First-principles data

We ran SevenNet-0 (machine-learned potential) on ordered Mg0.75Zn0.25SiO3 (C2, monoclinic) and found that its shear modulus (Hill average) is 31.85 GPa, its Young's modulus (Hill average) is 86.46 GPa, its highest zone-centre vibration of the computed cell is 1072 cm⁻¹, its energy of mixing from ZnSiO3 and MgSiO3 in the Ibam structure is -1.209 meV/atom, its Poisson's ratio (Hill average) is 0.357 and its longitudinal speed of sound in a polycrystal is 7.493 km/s.
We ran PBEsol on ordered Cd0.75Hg0.25Se0.25Te0.75 (R3m, rhombohedral) and found that its shear modulus (Hill average) is 14.05 GPa, its Young's modulus (Hill average) is 38.02 GPa, its elastic constant C11 is 66.39 GPa, its elastic constant C12 is 34.07 GPa, its elastic constant C13 is 29.60 GPa and its elastic constant C33 is 69.67 GPa.
We ran PET-OMat-S (machine-learned potential) on Zr6Mo2TiN3 (C2/m, monoclinic) and found that its shear modulus (Hill average) is 48.59 GPa, its Young's modulus (Hill average) is 130.4 GPa, its highest zone-centre vibration of the computed cell is 672.7 cm⁻¹, its energy of mixing from MoZr2N and TiZr2N in the Immm structure is -11.14 meV/atom, its Poisson's ratio (Hill average) is 0.342 and its longitudinal speed of sound in a polycrystal is 5.436 km/s.
We ran MACE-MPA-0 (machine-learned potential) on AuPdTi (I4mm, tetragonal) and found that its shear modulus (Hill average) is 62.56 GPa, its Young's modulus (Hill average) is 165.9 GPa, its elastic constant C11 is 197.5 GPa, its elastic constant C12 is 152.7 GPa, its elastic constant C13 is 111.6 GPa and its elastic constant C33 is 288.6 GPa.
We ran PET-OMAD-S (machine-learned potential) on PbGe5C2 (Pmm2) and found that its shear modulus (Hill average) is 49.06 GPa, its Young's modulus (Hill average) is 123.3 GPa, its highest zone-centre vibration of the computed cell is 662.8 cm⁻¹, its Poisson's ratio (Hill average) is 0.257, its longitudinal speed of sound in a polycrystal is 4.743 km/s and its transverse speed of sound in a polycrystal is 2.714 km/s.
We ran MACE-MPA-0 (machine-learned potential) on ordered Ba0.5Sr0.5ZnOS (P3m1, trigonal) and found that its shear modulus (Hill average) is 25.98 GPa, its Young's modulus (Hill average) is 67.58 GPa, its elastic constant C11 is 92.11 GPa, its elastic constant C12 is 41.31 GPa, its elastic constant C13 is 38.97 GPa and its elastic constant C33 is 86.02 GPa.
When ZnPtLa2Si2 (P-6m2, hexagonal) is calculated with PET-OMAD-S (machine-learned potential), the shear modulus (Hill average) is 40.63 GPa, the Young's modulus (Hill average) is 104.8 GPa, the elastic constant C11 is 159.2 GPa, the elastic constant C12 is 48.34 GPa, the elastic constant C13 is 63.29 GPa and the elastic constant C33 is 94.33 GPa.
We ran PBEsol on YNa2CsCl6 (R3, rhombohedral) and found that its shear modulus (Hill average) is 6.28 GPa, its Young's modulus (Hill average) is 16.59 GPa, its elastic constant C11 is 23.83 GPa, its elastic constant C12 is 12.07 GPa and its elastic constant C13 is 10.34 GPa.
We ran PET-OMat-S+D3(BJ) (machine-learned potential) on As2S2Se (R-3m, rhombohedral) and found that its shear modulus (Hill average) is 17.74 GPa, its Young's modulus (Hill average) is 44.92 GPa, its elastic constant C11 is 81.02 GPa, its elastic constant C12 is 32.52 GPa, its elastic constant C13 is 17.61 GPa and its elastic constant C33 is 31.00 GPa.
We ran PET-OMat-S (machine-learned potential) on CrV2Nb3 (Cmmm, orthorhombic) and found that its shear modulus (Hill average) is 14.40 GPa, its Young's modulus (Hill average) is 42.04 GPa, its highest zone-centre vibration of the computed cell is 254.8 cm⁻¹, its Poisson's ratio (Hill average) is 0.460, its longitudinal speed of sound in a polycrystal is 5.028 km/s and its transverse speed of sound in a polycrystal is 1.370 km/s.
When Zr2N2O (I4/mmm, tetragonal) is calculated with PET-OMAD-S (machine-learned potential), the shear modulus (Hill average) is 38.38 GPa, the Young's modulus (Hill average) is 106.2 GPa, the elastic constant C11 is 193.5 GPa, the elastic constant C12 is 124.2 GPa, the elastic constant C13 is 123.4 GPa and the elastic constant C33 is 253.8 GPa.
We ran SevenNet-0 (machine-learned potential) on Ir2ZnGe (P4/mmm) and found that its shear modulus (Hill average) is 21.68 GPa, its Young's modulus (Hill average) is 62.54 GPa, its elastic constant C11 is 233.6 GPa, its elastic constant C12 is 215.8 GPa, its elastic constant C13 is 177.9 GPa and its elastic constant C33 is 167.4 GPa.